Calculated properties

Within rev-vdW-DF2, Me-amd adsorbed on Al-terminated θ-CuAl2(001) precovered with 10.9 Al per nm² (1.46 nm² cell, Me-amd: N,N'-dimethylacetamidinate) (remark: this method missed its lab check on clean surfaces) is found to have a formation energy (against CH4(g), NH3(g) and H2(g)) of 2.40 eV and a change in adsorption energy from the clean surface (positive if weaker) of 0.01 eV.

The reaction Si-N + NH3 → Si-NH2 + H-N of one molecule with one Si-N bond in non-crystalline SiBCN with 8 atom % H (represented by Si28B24N54C8H10) (at the bond site of the lowest-energy saddle point identified) was studied in r2SCAN on r2SCAN+rVV10 geometries (remark: barely checked against measurements; the glass is a bond-switching model; this glass's gap and easiest reactions may be those of defects; probably about 0.2 eV too low, to judge by coupled cluster on molecules), where its activation barrier (from the molecule's lowest state beside the bond) equals 0.64 eV.

the reaction Ru(C6H6)(chd)* → Ru(C6H6)* + chd* on Ru(0001) precovered with 5.0 O per nm² (1.59 nm² cell, chd: 1,3-cyclohexadiene) was studied in rev-vdW-DF2 (remark: this method missed its lab check on clean surfaces' barriers; the path may rise further; any barrier to entering the layer is left out; only an estimate, as no saddle converged), where its energy of the transition state relative to the gas-phase reactant equals -0.48 eV.

Within RPBE, a 5-atom Ta cluster on Mo(110) (unreacted with the surface) (remark: the same calculation in r2SCAN+rVV10 missed its lab check) is found to have an energy of the heaped or upright form less the flat-lying form of 1.36 eV.

Within CCSD(T)//ωB97X-D3(BJ), the gas-phase dissociative ionization e⁻ + HfMe(NMe2) → Hf(NMe2)⁺ + CH3 + 2 e⁻ (remark: not checked against measurements; the spin-orbit correction may lower a closed shell slightly too much; spin-contaminated) is found to have a thermochemical threshold energy at 0 K of 8.98 eV.

the gas-phase addition MoO2I2 + SiH4 → MoO(SiH3)(OH)I2 was studied in PW6B95-D3(BJ)//ωB97X-D3(BJ) (remark: not checked against measurements), where its activation enthalpy at 298 K (from separated reactants, singlet path) equals 164.5 kJ/mol.

Cl atom elimination from SiClI2 upon gas-phase electron capture to leave the SiI2⁻ anion was studied in CCSD(T)//ωB97X-D3(BJ) (remark: not checked against measurements), where its thermochemical threshold energy at 0 K equals 1.10 eV.

Within r²SCAN, the complex formed by an Al-for-Si substitution and H in an interstitial position in β-Si3N4 (charge 0, C1 symmetry, atom: the defect's H, with 1 N as neighbours) is found to have an on-site force constant (stiffest axis, with all other atoms held) of 25.3 eV/Å², an on-site force constant (middle axis, with all other atoms held) of 6.74 eV/Å², an on-site force constant (softest axis, with all other atoms held) of 5.36 eV/Å² and a harmonic zero-point energy with H less that with D of 92 meV.

MnP-structured NiSi(010) on both sides of 12.3 N atoms per square nanometre (stacking from bottom to top, close-packed rows parallel) was studied in PBEsol + Landauer transport (remark: the same calculation in r2SCAN missed its lab check on sharp joins of pure metals; an idealized interface; a lower structure may exist), where its specific resistance equals 4.69 fΩ m², its mean electron reflection probability equals 72.7 % and its Landauer conductance per area equals 0.1553 ×10¹⁵ S/m².

lanthanum–gallium co-doped tetragonal Hf0.5Zr0.5O2 (P42/nmc), on 3.12% and 3.12% of cation sites respectively, with 1.56% of O sites vacant as compensation (relaxed lattice parameters and positions (zero stress), one Hf15Zr15LaGaO63 SQS, no configurational averaging) was studied in LDA (remark: the same calculation in r2SCAN+rVV10 missed its lab check; the cell is held, and may deform if free; linear only in small fields), where its mean static permittivity (at fixed strain) equals 34.9, its lowest principal static permittivity (at fixed strain) equals 26.8, its middle principal static permittivity (at fixed strain) equals 33.4 and its highest principal static permittivity (at fixed strain) equals 44.5.

polar orthorhombic (Pca21) Hf0.5Zr0.5O2 with La on 6.25% of the cation sites, Ti on 3.12% of the cation sites and compensating vacancies on 1.56% of the O sites (stress-free, one quasi-random Zr15Hf14La2TiO63 cell, uniform polarization reversal with the polar and spacer layers swapping roles) was studied in HSE06 on r2SCAN+rVV10 geometries (remark: not checked against measurements), where its switching barrier equals 33.4 meV per formula unit.

Within optB88-vdW//rev-vdW-DF2, the reaction Ni(cyclo[C(CHCH3)CHCHCHCH])(EtCp)* → Ni(EtCp)* + cyclo[C(CHCH3)CHCHCHCH]* on Si-terminated NiSi2(111) (remark: the same calculation in rev-vdW-DF2 missed its lab check) is found to have an activation barrier from the adsorbed reactant of 0.15 eV.

Cleavage on the (10-11) plane of SiC (P63mc) (4H polytype, cut between atomic planes 0.48 Å apart, with Si outermost on one side and C on the other) was studied in r²SCAN (remark: not checked against measurements), where its peak traction (in rigid separation) equals 65.1 GPa and its opening at the peak traction equals 0.6 Å.

defect complex V_O + 2 H near the heterointerface of an amorphous Al2O3 film on amorphous InGaZn4O7 (0.4 Å from interface 2 on the amorphous Al2O3 side) was studied in HSE06 (remark: one site in one model; one charge is only metastable; the passivant doesn't stay bonded at the defect; a nearby site is lower; a lower state of another sort isn't counted; includes a wider rearrangement of the stack; an unsure charge correction; this method missed its lab check), where its transition level above valence band of amorphous InGaZn4O7 (+4/+2) equals 2.73 eV.

Within B2GP-PLYP-D3(BJ)//ωB97X-D3(BJ), Cl atom elimination from CCl2Br2 upon gas-phase electron capture to leave the CClBr2⁻ anion (remark: not checked against measurements) is found to have a thermochemical threshold energy at 0 K of 0.67 eV.

The (3 -1 1) surface of Al (#225) (unreconstructed (100) vicinal) was studied in r2SCAN+rVV10 on rescaled PBEsol geometries (remark: not checked against measurements), where its work function equals 4.29 eV.